Computed values

Within DFT-r2SCAN, an In atom (bonded to 6 O; 3.12 Å from the defect) at an O vacancy with one H 2.7 Å away (charge -1; as H on metal; the missing O was bonded to 1 In, 1 Ga and 1 Zn; the metals nearest to the vacant site are In at 1.3 Å, Ga at 1.6 Å, Zn at 2.7 Å, In at 3.1 Å and Ga at 3.4 Å) in InGaZnO4 quenched into the amorphous state at 270 K ps⁻¹ (remark: such values missed their lab check, which had only other elements; a learned potential made the glass; metals trap two of the electrons, and in HSE06 such forms are almost never as stable as charge +1) is found to have a QCC C_Q for In-115 of 187 MHz and a η (EFG) of 0.13.

the dissociation of adsorbed SiH2Cl2 into adsorbed SiHCl2 and H on the I-covered, Si-terminated NbSi2(10-12) surface (5.2 I nm⁻²) (lateral cell area: 1.53 nm²) was studied in rev-vdW-DF2 (remark: this method missed its lab check on clean surfaces' barriers; the surface itself rearranges; the layer rearranges into a higher form than its reference, and a lower one may exist; the barrier may be far too high, as the top wasn't joined to the reactant; no saddle, as the path falls straight to the products), where its barrier along the proposed path, relative to the adsorbed reactant equals 0.39 eV.

Within DD-PBE0 on HSE06 geometries, a defect pair of substitutional Y on the Zr site and a H interstitial defect in monoclinic zirconia in P2_1/c (charge -1, spin 1/2, about C1 symmetry, nucleus: Zr with 7 O at 2.03 to 2.29 Å, 3.32 Å from the atom with the most spin) (remark: hardly checked against measurements for such a metal; this charge is never the stable one; the orbital term is left out, and may be large; the isotropic part lacks core polarization) is found to have an anisotropic component (A∥ − A_iso)/2 of the ⁹¹Zr hyperfine tensor of -1.46 MHz.

Within HSE06-D3(BJ)//r²SCAN+rVV10, the ligand transfer F* + HCOOH → HCOO* + HF, which hands HCOO to a top In atom (originally bonded to 6 F) on InF3(01-12) (A = 1.17 nm² per surface cell) (remark: r2SCAN+rVV10 missed its lab check on barriers; a lower path may exist; the barrier may be largely the molecule's release from another site; the product has a lower form) is found to have an overall barrier including desorption (largest rise from any state to a later one) of 1.20 eV.

A defect pair of substitutional C on the Si site and a Li interstitial defect in low quartz (silica) (charge 0, spin 1/2, about C1 symmetry, nucleus: Si with 4 O at 1.61 to 1.62 Å, 2.92 Å from the atom with the most spin) was studied in DFT-HSE06 (remark: the isotropic part lacks core polarization), where its ²⁹Si principal hyperfine coupling constant (smallest in magnitude) equals -9.95 MHz, its middle principal silicon-29 HFC value by magnitude equals -10.3 MHz and its ²⁹Si HF tensor principal value Aii (largest in magnitude) equals -16.8 MHz.

A defect pair of substitutional Ga on the Hf site and substitutional Ta on the Hf site in HZO (HfZrO4) in Pc (polar orthorhombic phase, Hf and Zr in alternate (001) planes, charge -2, atom: Ga with 5 O at 1.99 to 2.47 Å, part of the defect) was studied in r²SCAN ΔSCF (remark: such values missed their lab check, which had only other elements), where its Ga 2p binding energy minus that of gallium substituting for hafnium in charge state -1 equals -1.84 eV, its Ga 2p initial-state CLS vs. Ga_Hf (q = -1) equals -1.10 eV and its final-state screening term in ΔEB(Ga 2p) relative to Ga_Hf(q = -1) equals -0.74 eV.

The etch step (*C)3SiH + Cl(g) → (*C)3Si• + HCl(g) (Cl• taking H) on H/4H-SiC(0001) at a coverage of one H on every surface Si site (0.98 nm² slab model) was studied in r²SCAN+rVV10 (remark: on the hexagonally stacked one of this polytype's two terraces; without the halogen atom's spin-orbit coupling), where its zero-point vibrational energy (ZPVE) correction to the reaction energy, with reactants and products at infinite separation equals -0.06 eV.

Within BEEF-vdW on rev-vdW-DF2 geometries, an ordered monolayer of the aminosilane C22H49NSi (O-H* + R-SiMe2(NMe2) → O-SiMe2R* + HNMe2, R = octadecyl) on hydroxylated α-Al2O3(1-102), with 4.1 terminal OH and 4.1 bridging OH per nm² (remark: not checked against measurements; a small difference, which magnifies errors) is found to have a reaction energy per additional molecule as coverage goes from 2.05 to 2.74 nm⁻² (negative if favourable) of -1.0 eV.